DFT (r2SCAN) run on hexagonal Na2O2 (space group P63/mmc) finished: mass density = 2.65 g/cm³, decomposition energy (negative if stable) = 15 meV/atom, cohesive energy = 3.14 eV per atom; vs experiment: Na2O2 (hexagonal, P-62m): density 2.6 g/cm³
r²SCAN+rVV10 run on RbCl5 (space group Fmm2) finished: mass density = 2.34 g/cm³, decomposition energy (negative if stable) = 41 meV/atom, cohesive energy = 2.13 eV per atom
DFT (r2SCAN) run on rhombohedral PbSnO3 (space group R3c) finished: mass density = 9.10 g/cm³, decomposition energy (negative if stable) = 62 meV/atom, cohesive energy = 4.50 eV per atom; vs experiment: PbSnO3 (phase not stated): density 8.1 g/cm³
DFT (r2SCAN) run on 1T-TaSe2 finished: mass density = 8.07 g/cm³, decomposition energy (negative if stable) = 30 meV/atom, cohesive energy = 5.25 eV per atom, D(EF) = 0.56 per eV per atom; vs experiment: density 8.569 g/cm³ (1T)
DFT (r2SCAN) run on monoclinic ordered CuPSe0.5S0.5 (space group P21) finished: mass density = 4.57 g/cm³, decomposition energy (negative if stable) = 42 meV/atom, cohesive energy = 3.54 eV per atom
r²SCAN+rVV10 run on orthorhombic HNO3 (space group Cmc21) finished: mass density = 1.86 g/cm³, decomposition energy (negative if stable) = 27 meV/atom, cohesive energy = 3.61 eV per atom; vs experiment: HNO3 (P21/c): density 1.895 g/cm³ (single crystal, calculated from lattice constants, X-ray)
r²SCAN+rVV10 run on orthorhombic CaICl (space group Pmn21) finished: mass density = 3.38 g/cm³, decomposition energy (negative if stable) = 38 meV/atom, cohesive energy = 3.95 eV per atom
rev-vdW-DF2 run on rhombohedral Nb7Mo2Pd (space group R-3m) finished: mass density = 9.27 g/cm³, D(EF) = 0.88 per eV per atom
DFT (r2SCAN) run on PON (space group I212121) finished: mass density = 2.72 g/cm³, decomposition energy (negative if stable) = -56 meV/atom, cohesive energy = 4.96 eV per atom
r²SCAN+rVV10 run on Pt4CuBi4 (space group P-6m2) finished: mass density = 14.61 g/cm³, decomposition energy (negative if stable) = 148 meV/atom, cohesive energy = 4.42 eV per atom, D(EF) = 0.48 per eV per atom
DFT (r2SCAN) run on orthorhombic Li2Pt2B (space group Pbam), NM calculation finished: mass density = 10.19 g/cm³, cohesive energy = 4.77 eV per atom, D(EF) = 0.177 per eV per atom
r²SCAN+rVV10 run on YOBr (space group P4/nmm) finished: mass density = 5.08 g/cm³, decomposition energy (negative if stable) = -109 meV/atom, cohesive energy = 6.16 eV per atom
DFT (r2SCAN) run on rhombohedral Na3Cu3As2 (space group R-3m) finished: mass density = 4.40 g/cm³, decomposition energy (negative if stable) = -12 meV/atom, cohesive energy = 2.96 eV per atom
r²SCAN+rVV10 run on orthorhombic KSbTe (space group Cmme) finished: mass density = 4.32 g/cm³, decomposition energy (negative if stable) = 270 meV/atom, cohesive energy = 2.53 eV per atom, D(EF) = 0.47 per eV per atom
r²SCAN+rVV10 run on trigonal ZrSn2O6 (space group P-31m) finished: mass density = 6.46 g/cm³, cohesive energy = 5.80 eV per atom
DFT-PBE run on hexagonal CuAsTe2 (space group P63mc) finished: mass density = 6.21 g/cm³, decomposition energy (negative if stable) = 55 meV/atom, cohesive energy = 2.81 eV per atom